Calculated properties

With PET-OMAD-S+D3(BJ) (machine-learned potential), we obtain for W2S3Se (Cm, monoclinic) a total energy with respect to the Pmn21-ordered phase of 2.379 meV per atom.
Calculations on Ge2SSe (P2_1/m, monoclinic) with PET-MAD-S 1.6 (machine-learned potential) (remark: doubtful: it includes the strain energy of another functional's geometry) yield a total energy with respect to the Pmn21-ordered phase of -0.654 meV per atom.